| Compound | Case | Functional | Remark | Result |
|---|---|---|---|---|
| OH-terminated AlN(0001) with H$_{2}$O replacing OH on one in four of the top Al atoms | O atom (bonded to Mo; accepting 2 H bonds from O; one of 2 alike) of intact adsorbed MoO2Cl2, coverage 1.00 per nm² | r2SCAN ΔSCF on r2SCAN+rVV10 geometries | not checked against measurements; the slab has an unscreened polarization field; the surface is metastable, as it has a lower form | initial-state component of the O 1s binding energy shift with respect to O bound to Mo in gaseous MoO$_{2}$Cl$_{2}$ -0.72 eV |
| SiO$_{2}$/GaN(1-100) stack | O atom (bonded to 1 Si at 1.60 Å and 1 Ga at 1.84 Å with an angle of 124°; 3.5 Å from the defect's centre; 0.7 Å into the amorphous SiO2 from the interface) at an N vacancy with added 2 H (charge 0; spin moment 1 μB; 0.3 Å into the amorphous SiO2 from the interface) in a stack | PBEsol ΔSCF on HSE06 geometries | atoms' shifts narrowly missed their lab check; one small model of the interface; atoms move off their sites; a lower structure may be missing | contribution of initial-state effects to the oxygen 1s XPS shift compared with the same atom without the defect 0.05 eV; final-state relaxation contribution to the O 1s BE shift vs. the same atom with no defect -0.08 eV |
| SiO$_{2}$ layer on the (001) surface of silicon | O atom (bonded to 2 Si at 1.60 to 1.63 Å with an angle of 158°; 3.5 Å from the defect's centre; 1.0 Å into the Si from the interface) at a Si dangling bond (backed by three Si, a model of the Pb1 centre) with added O (charge 0; spin moment 1 μB; 0.6 Å into the Si from the interface) in a stack | PBEsol ΔSCF on HSE06 geometries | atoms' shifts narrowly missed their lab check; one small model of the interface; the defect has rebonded away from its first site | contribution of initial-state effects to the oxygen 1s XPS shift compared with the same atom without the defect 0.02 eV; final-state relaxation contribution to the O 1s BE shift vs. the same atom with no defect -0.05 eV |
| clean m-HfO$_{2}$(001) | O atom (bonded to Ru, and to O and Hf of the surface) of intact adsorbed RuO4, coverage 0.95 per nm² | r2SCAN ΔSCF on r2SCAN+rVV10 geometries | its lab check passed, but had no case like this; the surface is metastable, as it has a lower form; a bond of the surface opens | initial-state O 1s chemical shift referenced to the substrate signal 3.36 eV |
| α-cristobalite SiO$_{2}$(101) slab with a surface Cl density of 4.9 atoms/nm² | O atom (in O3; bonded to O, and to Cl of the surface) of reacted O3 (turned into ClO3 (with Cl from the slab, on Si)), coverage 0.61 per nm² | r2SCAN ΔSCF on r2SCAN+rVV10 geometries | not checked against measurements; other products may be lower | initial-state term of ΔE$_{B}$(O 1s) relative to O bonded to O in gaseous O$_{3}$ 1.68 eV |
| non-crystalline Al$_{2}$O$_{3}$ layer over a non-crystalline InGa$_{3}$Zn$_{2}$O$_{8}$ underlayer | O atom (bonded to 3 Al at 1.79 to 1.82 Å; 2.6 Å from the defect's centre; 5.3 Å into the amorphous Al2O3 from the other interface) at an O vacancy with added N (charge 0; spin moment 1 μB; 5.2 Å into the amorphous Al2O3 from the interface) in a stack | PBEsol ΔSCF on HSE06 geometries | atoms' shifts narrowly missed their lab check; one small model of the interface; includes a wider rearrangement of the stack | O 1s initial-state shift with respect to the average binding energy in the interior of the amorphous Al$_{2}$O$_{3}$ without the defect -0.08 eV; final-state relaxation component of the oxygen 1s photoemission shift from the average line inside the amorphous Al$_{2}$O$_{3}$ before the defect is introduced -0.11 eV |
| hydroxylated wurtzite ZnO(0001), with 5.6 bridging OH per nm² | surface O atom (bonded to H and 2 Zn; accepting an H bond from O; 0.1 Å above the adsorbate-free surface's top heavy atom; one of 2 alike) beside intact adsorbed HfCp(NMe2)3, coverage 0.92 per nm² | r2SCAN ΔSCF on r2SCAN+rVV10 geometries | its lab check passed, but had no case like this; the slab has an unscreened polarization field; partly dissociated, with a bond stretched by over 18%; the slab's own field lowers the top's lines by roughly 0.2 eV against the substrate's; a bond of the surface opens | initial-state O 1s chemical shift referenced to the substrate signal 0.15 eV |
| Ru(0001), with a full layer of H in fcc hollows | O atom (in a molecule with no bond to the surface; bonded to C and Hf; O-C 1.39 Å, O-Hf 1.90 Å) of intact adsorbed Hf(OMe)4, coverage 0.99 per nm² | r2SCAN ΔSCF on r2SCAN+rVV10 geometries | not checked against measurements | initial-state part of the O 1s shift (relative to O bonded to C and Hf in gaseous Hf(OMe)4, after adding the adsorbate-free surface's work function) 1.08 eV |
| SiO2 on the polar faces of 4H-SiC | O atom (bonded to 2 Si at 1.60 to 1.76 Å with an angle of 116°; 2.9 Å from the defect's centre; 0.4 Å into the amorphous SiO2 from the interface at the C face (000-1) of 4H-SiC) at a Si vacancy (charge -1; spin moment 1 μB; 1.4 Å into the 4H-SiC from the interface at the C face (000-1) of 4H-SiC) in a stack | PBEsol ΔSCF on HSE06 geometries | atoms' shifts narrowly missed their lab check; one small model of the interface; atoms move off their sites | O 1s initial-state shift with respect to the average binding energy in the interior of the amorphous SiO$_{2}$ without the defect -1.13 eV; final-state relaxation component of the oxygen 1s photoemission shift from the average line inside the amorphous SiO$_{2}$ before the defect is introduced -1.02 eV |
| non-crystalline Al$_{2}$O$_{3}$ layer over a non-crystalline InGaZn$_{4}$O$_{7}$ underlayer | O atom (bonded to 1 H at 0.97 Å, 3 Zn at 2.07 to 2.27 Å and 1 In at 2.39 Å; bonded to the added H; 7.0 Å into the amorphous InGaZn4O7 from the interface) at N on O's site with added H (charge +5; spin moment 1 μB; 6.7 Å into the amorphous InGaZn4O7 from the interface) in a stack | PBEsol ΔSCF on HSE06 geometries | atoms' shifts narrowly missed their lab check; one small model of the interface; includes a wider rearrangement of the stack; an unsure alignment; atoms move off their sites | contribution of initial-state effects to the oxygen 1s XPS shift compared with the same atom without the defect 1.74 eV; final-state relaxation contribution to the O 1s BE shift vs. the same atom with no defect 0.69 eV |
| SiO$_{2}$/Si$_{0.75}$Ge$_{0.25}$(001) system with the in-plane lattice parameter fixed to that of Si | O atom (bonded to 2 Si at 1.59 to 1.70 Å with an angle of 163°; 2.4 Å from the defect's centre; 0.4 Å into the Si0.75Ge0.25 from the interface) at a Ge vacancy (charge -1; spin moment 1 μB; 2.1 Å into the Si0.75Ge0.25 from the interface) in a stack | PBEsol ΔSCF on HSE06 geometries | atoms' shifts narrowly missed their lab check; one small model of the interface; the alloy is an ordered stand-in; includes this model's interface dipole | O 1s initial-state shift with respect to the average binding energy in the interior of the amorphous SiO$_{2}$ without the defect -0.92 eV; final-state relaxation component of the oxygen 1s photoemission shift from the average line inside the amorphous SiO$_{2}$ before the defect is introduced -1.11 eV |
| hydroxylated (0001) slab of hexagonal La$_{2}$O$_{3}$ (OH coverage: 10.0 nm⁻²) | surface O atom (bonded to 3 La; 1.0 Å below the adsorbate-free surface's top heavy atom) beside the adsorbed product of the step O-H* + ZnEt2 → O-ZnEt* + C2H6, coverage 0.83 per nm² | r2SCAN ΔSCF on r2SCAN+rVV10 geometries | its lab check passed, but had no case like this; one of several forms of this termination; the surface is metastable, as it has a lower form; the substrate's O line converged slowly; the product may have lower forms | initial-state O 1s chemical shift referenced to the substrate signal -0.33 eV |